Calculated properties

According to vdW-DF-cx, Sc2O (space group No. 164) has a lowest q = 0 optical phonon frequency ν_opt (minus sign if imaginary) of 188.6 cm⁻¹.
At the PET-OMat-S (machine-learned potential) level, ordered In0.5Ga0.5N (space group No. 160) shows a lowest q = 0 optical phonon frequency ν_opt (minus sign if imaginary) of 65.25 cm⁻¹.
According to PET-MAD-S 1.6 (machine-learned potential), AuInSn (space group P2/m) has a lowest q = 0 optical phonon frequency ν_opt (minus sign if imaginary) of 28.70 cm⁻¹.
At the HSE06 level, SnGe4Si (space group Imm2) shows a lowest q = 0 optical phonon frequency ν_opt (minus sign if imaginary) of 66.43 cm⁻¹.
At the N12 level, KNa2AuO2 (space group No. 58) shows a lowest q = 0 optical phonon frequency ν_opt (minus sign if imaginary) of 56.62 cm⁻¹.
According to PBEsol, NaLa2TaO6 (space group No. 14) ((010) in-plane biaxial strain of -2.4%, no out-of-plane cell relaxation) has a lowest q = 0 optical phonon frequency ν_opt (minus sign if imaginary) of 66.31 cm⁻¹, a mean high-frequency relative permittivity of 4.637 and a n∞ (orientational average) of 2.153.
At the PET-MAD-S 1.6+D3(BJ) (machine-learned potential) level, Sr2SF2 (space group No. 164) shows a lowest q = 0 optical phonon frequency ν_opt (minus sign if imaginary) of 104.7 cm⁻¹, a direction-averaged lattice contribution to the thermal conductivity at 300 K of 7.050 W/(m K), an in-plane (⊥ c) lattice thermal conductivity at 300 K of 7.037 W/(m K), a c-axis κ_lat at 300 K of 7.074 W/(m K) and a lattice thermal conductivity (κxx + κyy + κzz)/3 at 300 K with one isotope per element of 7.075 W/(m K).
At the r²SCAN level, SrMg5 (space group P6/mmm) shows a lowest q = 0 optical phonon frequency ν_opt (minus sign if imaginary) of 72.76 cm⁻¹.
At the r²SCAN level, BeCd4S5 (space group I-4) (at 2 GPa) shows a lowest q = 0 optical phonon frequency ν_opt (minus sign if imaginary) of 61.30 cm⁻¹, a mean high-frequency relative permittivity of 5.456, a n∞ (orientational average) of 2.336 and a birefringence (ne − no) of 0.010.
At the PBEsol level, TaCu5 (space group No. 189) shows a lowest q = 0 optical phonon frequency ν_opt (minus sign if imaginary) of 94.67 cm⁻¹, a 300 K lattice-scattering resistivity in the basal plane of 11.67 μΩ·cm, a c-axis electron-phonon resistivity at 300 K of 18.78 μΩ·cm, a λe-ph of 0.201 and an electronic mean free path ℓ at 300 K of 10.51 nm.
According to HISS, CaRu2Ge2 (space group No. 139) has a lowest q = 0 optical phonon frequency ν_opt (minus sign if imaginary) of 148.3 cm⁻¹.
At the MACE-MPA-0 (machine-learned potential) level, Zn7Se2Te5 (space group No. 12) shows a lowest q = 0 optical phonon frequency ν_opt (minus sign if imaginary) of -75.00 cm⁻¹.
At the r²SCAN level, Ga4AlN2As3 (space group R3m) (on the lattice of Ga4AlN2P3) shows a lowest q = 0 optical phonon frequency ν_opt (minus sign if imaginary) of 43.19 cm⁻¹.
According to MEAM (force field), L12 MnNi3 (space group No. 221) (-0.8% (001) biaxial strain) has a lowest q = 0 optical phonon frequency ν_opt (minus sign if imaginary) of 211.6 cm⁻¹.
According to r²SCAN, InAl5As3Sb3 (space group No. 156) (-0.5% (11-20) biaxial strain) has a lowest q = 0 optical phonon frequency ν_opt (minus sign if imaginary) of 34.50 cm⁻¹.
According to MACE-MPA-0 (machine-learned potential), Mn2RhB2 (space group No. 65) (remark: doubtful: it relaxed to a cell whose proportions differ from the given one's by over 8%) has a lowest q = 0 optical phonon frequency ν_opt (minus sign if imaginary) of 174.5 cm⁻¹.